Calculated properties

crystal; space group; system; method; remark; result
Ag₆Au₃In₂; #12; -; r²SCAN; -; mean atomic volume 18 Å3/atom
IrRe₃Ta₄; #47; -; HSE; -; "transverse elastic wave velocity in the polycrystal 2.808 km/s; θD from the mean sound velocity 369.4 K"
Co2Pt2NiAl; P4mm; -; r²SCAN; doubtful; magnetic moment 0.7 μB per atom
Ge₆Nb₂Ta; #21; tantalum-site hafnium (Hf(Ta)), 1 in every 4 substituted; r²SCAN; -; "a 4.986 angstrom; lattice parameter b 8.635 angstrom; cell length c 6.786 angstrom; ⟨dNN⟩ (dopant site, 10-fold coordination) 2.825 angstrom; ΔV_atom/V_atom 0.713 %"
Cu₂MoPt₃; #123; -; EAM (force field); -; "VRH shear modulus G 48.13 GPa; E_VRH 133.4 GPa; elastic stiffness constant C11 297.4 GPa; elastic stiffness constant C12 123.7 GPa; elastic stiffness constant C13 177.3 GPa; elastic stiffness constant C33 207.7 GPa"
Ga₈Pt₆Si; #148; neutral gallium monovacancy (V(Ga)) (11-fold site), relative to the pure elements, supercell of 30 atoms; N12; doubtful: it includes the strain energy of another functional's geometry; formation enthalpy 1.4 eV
GaIn₈Sn₆; #148; indium-site cadmium (Cd(In)) (13-fold site), 1 in every 16 substituted; SCAN+rVV10; -; mean density of states in a window of roughly ±0.4 eV centred on EF 0.448 states/eV per atom
Mg2Cd4SeTe5; Pmm2; Cu substituting for Mg (site 2 of 2), 1 in 4; r²SCAN; -; "a 4.519 angstrom; lattice parameter b 4.517 angstrom; cell length c 19.31 angstrom; ⟨dNN⟩ (dopant site, 4-fold coordination) 2.589 angstrom; ΔV_atom/V_atom -2.310 %"
(110)-oriented CuPd₈ surface; #139; 17.3 Å slab; DFT-LDA; -; mean density of states in a window of roughly ±0.2 eV centred on EF 1.702 states/eV per atom
BaInGa2Ge; C2; -; mBEEF; doubtful: it includes the strain energy of another functional's geometry; ΔHf -0.4 eV/atom
Ge₂MgSc₂; #127; neutral magnesium monovacancy (V(Mg)), relative to the pure elements, supercell of 30 atoms; HSE; doubtful: it includes the strain energy of another functional's geometry; formation enthalpy 2.0 eV
(110)-oriented Co₄Zn surface; #87; 3.9 Å slab; HSE; doubtful: the run may have ended in a false, metastable or unconverged electronic or spin state; magnetic moment 1.5 μB per atom
Al₂O₆PbTi; #15; -; HSE; -; mean atomic volume 13 Å3/atom
Co₃GeSi₃; #8; -; HSE; doubtful: the cell and its end members may not have kept one structure; ΔE_mix vs. C2/m Co₃Ge₄ and C2/m Co₃Si₄ -5.190 meV per atom
ReS₄Zr; #12; 2D sheet, number of layers: 3; DFT-LDA; doubtful: the cells may differ in a second way, such as a distortion that only some of them made, so their differences needn't come from the stated change; calculated band gap 0.0 eV
(010)-oriented O₃SrTi surface; #11; 3.8 Å slab; TM; doubtful: it includes the strain energy of another functional's geometry; surface energy σ 0.8 J/m^2